First-principles data

Calculations on tetragonal In4 La3 Sc1 [P4/mmm] with Meep, on r2SCAN yield a contrast for dense lines and spaces on the mask of 92.2 % and a two-pitch best-focus delta of the mask of 14.8 nm.
Calculations on cubic Nb1 Ti2 Zn1 [Fm3̄m] with Meep, on r2SCAN+rVV10 yield a contrast for dense lines and spaces on the mask of 93.6 % and a two-pitch best-focus delta of the mask of 11.3 nm.
With Meep, on r2SCAN, we obtain for tetragonal Al1 Fe1 O3 P1 Sr2 [P4/nmm] a contrast for dense lines and spaces on the mask of 100 % and a two-pitch best-focus delta of the mask of 12.3 nm.
Calculations on tetragonal Ba1 Sb1 Tb1 [I4/mmm] with Meep, on r2SCAN yield a contrast for dense lines and spaces on the mask of 93.5 % and a two-pitch best-focus delta of the mask of 11.3 nm.
Calculations on tetragonal diiron boride with Meep, on r2SCAN yield a contrast for dense lines and spaces on the mask of 94.9 % and a two-pitch best-focus delta of the mask of 7.4 nm.
Calculations on cubic Ag1 Au7 [Fm3̄m] with Meep, on r2SCAN yield a contrast for dense lines and spaces on the mask of 98.8 % and a two-pitch best-focus delta of the mask of 6.2 nm.
Calculations on monoclinic Hf4 N6 Zr1 [C2/m] with Meep, on r2SCAN yield a contrast for dense lines and spaces on the mask of 99.8 % and a two-pitch best-focus delta of the mask of 12.9 nm.
Calculations on orthorhombic Cr1 Si3 V12 [Pmmm] with Meep, on r2SCAN yield a contrast for dense lines and spaces on the mask of 92.9 % and a two-pitch best-focus delta of the mask of 10.1 nm.
With Meep, on r2SCAN, we obtain for La2Ni3Ga [R-3m] a contrast for dense lines and spaces on the mask of 93.5 % and a two-pitch best-focus delta of the mask of 12.2 nm.
With Meep, on r2SCAN, we obtain for cubic Ta1 W1 [Fd3̄m] a contrast for dense lines and spaces on the mask of 90.5 % and a two-pitch best-focus delta of the mask of 10.2 nm.
Calculations on tetragonal Au1 Pt1 [P4/mmm] with Meep, on r2SCAN yield a contrast for dense lines and spaces on the mask of 98.6 % and a two-pitch best-focus delta of the mask of 5.8 nm.
Calculations on eta-carbide-type W₃Fe₃N with Meep, on r2SCAN yield a contrast for dense lines and spaces on the mask of 92.8 % and a two-pitch best-focus delta of the mask of 7.9 nm.
With Meep, on r2SCAN, we obtain for tetragonal N5 Tm4 Zr1 [I4/m] a contrast for dense lines and spaces on the mask of 99.9 % and a two-pitch best-focus delta of the mask of 10.8 nm.
With Meep, on r2SCAN, we obtain for tetragonal Ca1 Pr2 Sn2 [P4/mbm] a contrast for dense lines and spaces on the mask of 93.0 % and a two-pitch best-focus delta of the mask of 14.0 nm.
With Meep, on r2SCAN, we obtain for hexagonal As1 Mn1 Ni1 [P6̄2m] a contrast for dense lines and spaces on the mask of 96.9 % and a two-pitch best-focus delta of the mask of 5.5 nm.
With Meep, on r2SCAN+rVV10, we obtain for TiNiSb [F-43m] a contrast for dense lines and spaces on the mask of 93.8 % and a two-pitch best-focus delta of the mask of 7.1 nm.
With Meep, on r2SCAN, we obtain for tetragonal Ga1 Ge7 Zr4 [I4̄m2] a contrast for dense lines and spaces on the mask of 91.3 % and a two-pitch best-focus delta of the mask of 10.2 nm.
Calculations on rhombohedral B6 Co2 Pr5 [R3̄m] with Meep, on r2SCAN yield a contrast for dense lines and spaces on the mask of 94.1 % and a two-pitch best-focus delta of the mask of 9.6 nm.
Calculations on monoclinic Hf2 O1 Zr1 [Cc] with Meep, on r2SCAN yield a contrast for dense lines and spaces on the mask of 95.8 % and a two-pitch best-focus delta of the mask of 7.3 nm.
With Meep, on r2SCAN, we obtain for monoclinic P4 Ti1 W3 [Pm] a contrast for dense lines and spaces on the mask of 96.3 % and a two-pitch best-focus delta of the mask of 5.5 nm.
Calculations on rhombohedral Co5 Mg1 Ti4 [R3̄m] with Meep, on r2SCAN yield a contrast for dense lines and spaces on the mask of 93.5 % and a two-pitch best-focus delta of the mask of 13.2 nm.
With Meep, on r2SCAN, we obtain for Tm3Rh4Cd [R-3m] a contrast for dense lines and spaces on the mask of 94.9 % and a two-pitch best-focus delta of the mask of 7.3 nm.
With Meep, on r2SCAN, we obtain for tetragonal Ba3 Ni1 O5 [I4/mcm] a contrast for dense lines and spaces on the mask of 99.4 % and a two-pitch best-focus delta of the mask of 15.4 nm.
Calculations on tetragonal Dy1 Fe2 Ge2 [I4/mmm] with Meep, on r2SCAN yield a contrast for dense lines and spaces on the mask of 94.2 % and a two-pitch best-focus delta of the mask of 6.7 nm.